Computed values

[rev-vdW-DF2] bis(N,N'-diisopropylacetamidinato)iron adsorbed on bare Cu(111), molecular adsorption, coverage 0.67 nm⁻² (remark: partly dissociated, with a bond stretched by over 18%): shortest bond from adsorbate Fe to surface Cu = 2.54 angstrom